ZnAlGaSe2Te2 [C2] by TASK → effective mass of electrons 0.40 m_e
ordered In0.5Ga0.5F3 [R-3] by AM05 → effective mass of electrons 0.51 m_e
Ca2ZrO4 [I4/mmm] by MGGAC (remark: doubtful) → effective mass of electrons 0.56 m_e
FeNb2S6 [Cm], +1.6% [010] uniaxial strain by rVV10 (remark: doubtful) → effective mass of electrons 0.54 m_e
CdSiN2 [I-42d], under biaxial strain of -1.2% in the (001) plane by HLE17 → effective mass of electrons 0.32 m_e
Sc6WO12 [R-3] by DFT-r2SCAN (remark: doubtful) → effective mass of electrons 4.66 m_e
zinc metasilicate [Pmma] by SOGGA → effective mass of electrons 0.39 m_e
Bi6S2Te7 [C2/m] by rev-vdW-DF2 (remark: doubtful: the gap is so narrow that the bands may be inverted) → effective mass of electrons 0.14 m_e
hafnium(IV) chloride [P2/c], under biaxial strain of +2% in the (001) plane by SCAN → effective mass of electrons 2.71 m_e
niobia [P-1] by r2SCAN+D3(BJ) (remark: doubtful) → effective mass of electrons 1.56 m_e; vs experimental value: Nb2O5 (α): electron mass 4 m_e (oxygen-deficient, n-type, Seebeck effect)
C3H8ClNO4 [P21/c], at 3 GPa by PBEsol+D3(BJ) → effective mass of electrons 1.28 m_e
CdGa4O7 [C2/c] by DFT-PBEsol → effective mass of electrons 0.25 m_e
ScInS2 [P63/mmc], +0.5% biaxial strain in the (10-10) plane by DFT (LDA) → effective mass of electrons 0.42 m_e
KNbO3 [Amm2], at 10 GPa by DFT-r2SCAN → effective mass of electrons 0.45 m_e
LiAgHgSiS4 [Pc] by DFT-r2SCAN → effective mass of electrons 0.29 m_e
CsAuS2 [Cmcm] by TPSS → effective mass of electrons 0.75 m_e